Calculated properties

Task: estimate the BEEF-vdW result for the (10-10) surface of Zr3IrGa5 (P-62m) (23.0 Å film).
Answer: work function 3.76 eV